Crystal & Symmetry & System & Method & Remark & Result \\
\hline
ZnInGaO4 & R3m & Ce on In's site, ordered model, charge +1, no free-carrier scattering, 1e20 defects/cm³, averaged over directions & HSE06 (partly with r²SCAN force constants) + T-matrix and Boltzmann transport & the same calculation in r2SCAN missed its lab check on dopants that give free carriers; the real, disordered material conducts heat much less well & lattice thermal conductivity at 300 K (with only the defect's mass change) 24.3 W/(m K) \\
h-BN-like bulk Zn$_{0.67}$Mg$_{0.33}$O (layers kept flat) with 8.33% of the cations replaced by Li and 4.17% of the O atoms removed for charge compensation & - & stress-free, Zn$_{28}$Mg$_{16}$Li$_4$O$_{46}$ SQS supercell, one configuration & r²SCAN+rVV10 & - & volume per cation site 22.20 Å³; c/a ratio 1.248 \\